DFT results

At the r2SCAN+rVV10 level, tetragonal Bi₂OSe₂ [P4/nmm, No. 129] shows a rigidity modulus of 25 GPa and a Young's modulus of 66 GPa.
At the r2SCAN meta-GGA level, Ag2O3 [Fdd2] shows a rigidity modulus of 39 GPa and a Young's modulus of 102 GPa.